{"formula": "(110) ordered Mg0.25Cd0.25Zn0.5Te surface", "sg": "I-42m", "xc": "r2SCAN+rVV10", "specific surface energy [J/m^2]": 0.42}
{"formula": "(110) Zn2SiO4 phase II surface", "xc": "r²SCAN", "specific surface energy [J/m^2]": 1.11}
{"formula": "(10-11) TmIrSn surface", "sg": "P-62m", "xc": "r²SCAN", "specific surface energy [J/m^2]": 1.41}
{"formula": "Nb6InSb", "sg": "Pm-3", "case": "(321) surface", "xc": "r²SCAN", "specific surface energy [J/m^2]": 2.11}
{"formula": "(114) TiW2Re surface", "sg": "Immm", "xc": "r²SCAN", "specific surface energy [J/m^2]": 3.56}
{"formula": "(10-1) imiterite Ag2HgS2 surface", "xc": "r2SCAN+rVV10", "specific surface energy [J/m^2]": 0.55}
{"formula": "(102) HgTeSe2 surface", "sg": "P42/ncm", "xc": "r2SCAN+rVV10", "specific surface energy [J/m^2]": 0.21}
{"formula": "(0001) LuMgAg surface", "sg": "P-62m", "xc": "r²SCAN", "specific surface energy [J/m^2]": 1.12}
{"formula": "(11-20) Tb2RhAl3 surface", "sg": "P63/mmc", "xc": "r²SCAN", "specific surface energy [J/m^2]": 1.48}
{"formula": "IrPdB", "sg": "Fdd2", "case": "(311) surface", "xc": "r²SCAN", "specific surface energy [J/m^2]": 2.09}
{"formula": "(010) CaTi2SnO6 surface", "sg": "Amm2", "xc": "r2SCAN+rVV10", "specific surface energy [J/m^2]": 1.21}
{"formula": "(110) LaTiTaO6 surface", "sg": "Pna21", "xc": "r²SCAN", "specific surface energy [J/m^2]": 1.23}